- Cu2ZnSnSeS3 in Cm, No. 8: r2SCAN E_form -0.5 eV atom⁻¹
- Ti2CN in R-3m, No. 166: r²SCAN+rVV10 E_form -1.6 eV atom⁻¹
- La23CoAl72 in P-6m2, No. 187: r2SCAN E_form -0.4 eV atom⁻¹
- TiV7 in R-3m, No. 166: r2SCAN E_form 0.0 eV atom⁻¹
- MgCdSe2 in P-4m2, No. 115: r²SCANh E_form -1.2 eV atom⁻¹
- LuRhIn in Pnma: r2SCAN E_form -0.8 eV atom⁻¹
- La3Cu2Si3 in Cmcm, No. 63: r2SCAN E_form -0.7 eV atom⁻¹
- BaTb2MgO5 in Immm, No. 71: r2SCAN E_form -3.4 eV atom⁻¹
- Ag2Zn2TeO6 in C2/m, No. 12: r2SCAN E_form -1.1 eV atom⁻¹
- Zr2BeSi in Amm2, No. 38: r2SCAN E_form -0.7 eV atom⁻¹
- ScAl2CON in R-3m, No. 166: r2SCAN E_form -1.8 eV atom⁻¹
- ZnSiO3 in Ibam, No. 72: HSE06 E_form -2.4 eV atom⁻¹; vs expt.: ZnSiO3 (phase not stated): formation enthalpy = -1232 kJ/mol (298 K)
- Gd2NiRu3 in P63/mmc, No. 194: r2SCAN E_form -0.3 eV atom⁻¹
- Rb2SnAs2Se6 in P-3, No. 147: vdW-DF3-opt2 E_form -0.6 eV atom⁻¹
- Ca10Rh4O in P-1, no spin: r2SCAN E_form -0.7 eV atom⁻¹
- Y7Al24NbO48 in P1, No. 1: r2SCAN E_form -3.4 eV atom⁻¹
- PtIn in C2/m, No. 12: r2SCAN E_form -0.6 eV atom⁻¹
- SrMnSb2 in P4/nmm: r²SCAN+rVV10 E_form -0.8 eV atom⁻¹
- MgHg2Cd2Te5 in I-4m2, No. 119: r²SCANh E_form -0.6 eV atom⁻¹
- Rb2SiSeS2 in P-1, No. 2: r²SCAN+rVV10 E_form -1.3 eV atom⁻¹
- Cs6OCl4 in R-3c, No. 167: r2SCAN E_form -2.0 eV atom⁻¹
- PtAu2Sn4 in C2/m, No. 12: r²SCAN+rVV10 E_form -0.3 eV atom⁻¹
- AlVO4 in P-1, No. 2: r²SCAN+U E_form -2.8 eV atom⁻¹
- TiW2Re in Immm: PBEsol E_form -0.2 eV atom⁻¹
- LaBN2 in R-3c, No. 167: r2SCAN E_form -1.5 eV atom⁻¹
- Sc4ZrV23Ge24 in C2, No. 5: r2SCAN E_form -0.5 eV atom⁻¹
- Zr3CdO in Cmcm, No. 63: r2SCAN E_form -1.2 eV atom⁻¹
- wurtzite GaAs in P63mc: r²SCAN+rVV10 E_form -0.4 eV atom⁻¹; vs expt.: GaAs (F-43m): formation enthalpy = -17 kcal/mol (298 K)
- DyBi2O4Cl in P4/mmm, No. 123: r2SCAN E_form -2.3 eV atom⁻¹
- Ba3ZrNb2O9 in P-3m1, No. 164: HSE06 E_form -3.1 eV atom⁻¹
- pyrite-type MgSe2: HSE06 E_form -1.0 eV atom⁻¹
- rock salt HfN in Fm-3m, No. 225: revTPSS E_form -1.8 eV atom⁻¹; vs expt.: formation enthalpy = -369.3 kJ/mol, or -1.914 eV/atom (298 K)